r²SCAN predicts that MgHfFe4 (F-43m, no. 216) has a formation energy of 0.0 eV/atom.
r²SCAN gives MgCdP8 (P-1) a formation energy of -0.3 eV/atom.
r²SCAN+rVV10 predicts that FeVO2(OH)2 (P21) has a formation energy of -1.8 eV/atom.
r²SCAN+U predicts that MnFeRe2O8 (P-1, no. 2) has a formation energy of -1.8 eV/atom.
r²SCAN gives SrBe2CrN4 (P31c) a formation energy of -1.0 eV/atom.
r²SCAN gives Na2LiAuO2 (Fmmm, no. 69) a formation energy of -1.3 eV/atom.
r²SCAN+rVV10 gives ZnGa2Se4 (P-42m, no. 111) a formation energy of -0.8 eV/atom.
r²SCAN+U predicts that MgV4O5 (P3m1) has a formation energy of -2.3 eV/atom.
PBE gives Rb2Mn3Se4 (Ibam) a formation energy of -0.8 eV/atom.
HSE06 predicts that CsS2O6F (P1) has a formation energy of -1.6 eV/atom.
r²SCAN predicts that MgV8O9 (C2/m) has a formation energy of -2.3 eV/atom.
r²SCAN gives Ho3InNF (P4/mmm) a formation energy of -1.7 eV/atom.
PBE gives LiGe (I41/a, no. 88) a formation energy of -0.3 eV/atom.
r²SCAN+U predicts that Rb2FeF6 (I4/mmm, no. 139) has a formation energy of -2.7 eV/atom.
r²SCAN gives Lu2Pd2In (P4/mbm, no. 127) a formation energy of -0.9 eV/atom.
r²SCAN predicts that Rb2NiP2 (Cmcm) has a formation energy of -0.6 eV/atom.
PBE gives ordered Cs0.5Na0.5I (Pna21, no. 33) a formation energy of -1.4 eV/atom.
r²SCAN+rVV10 predicts that Y4As2Te3 (R-3m, no. 166) has a formation energy of -1.6 eV/atom.
vdW-DF3-opt2 gives SbTeBr (P3m1, no. 156) a formation energy of -0.4 eV/atom.
PBE predicts that ZrMn6Sn6 (P6/mmm, no. 191) has a formation energy of -0.1 eV/atom.
r²SCAN+U+rVV10 gives tavorite-type Fe(SO4)(OH) a formation energy of -1.5 eV/atom.
r²SCAN+rVV10 predicts that BiFeO3 (Pcca, no. 54) has a formation energy of -1.5 eV/atom.
PBE predicts that PrBeSi (P63/mmc, no. 194) has a formation energy of -0.6 eV/atom.
r²SCAN predicts that Th2RuSi3 (Imm2, no. 44) has a formation energy of -0.8 eV/atom.